Simulation summary

a NaCl-type MgO–ZnO superlattice with (001) orientation (1/1 cation-plane stacking, stress-free, P4/mmm, pseudocubic a ≤ b) was studied in PBEsol on r²SCAN+rVV10 geometries (remark: not checked against measurements), where its ⟨Z*_aa⟩ of Mg equals 2.00 e, its average Born effective charge of Mg along the b axis equals 2.00 e, its Born effective charge along c averaged over all Mg ions equals 2.03 e, its ⟨Z*_aa⟩ of Zn equals 2.36 e, its average Born effective charge of Zn along the b axis equals 2.36 e and its Born effective charge along c averaged over all Zn ions equals 2.35 e.

Within PBEsol on r²SCAN+rVV10 geometries, a NaCl-type MgO–ZnO superlattice with (001) orientation (3/1 cation-plane stacking, stress-free, P4/mmm, pseudocubic a ≤ b) (remark: not checked against measurements) is found to have a ⟨Z*_aa⟩ of Mg of 1.97 e, an average Born effective charge of Mg along the b axis of 1.97 e, a Born effective charge along c averaged over all Mg ions of 2.06 e, a ⟨Z*_aa⟩ of Zn of 2.35 e, an average Born effective charge of Zn along the b axis of 2.35 e and a Born effective charge along c averaged over all Zn ions of 2.08 e.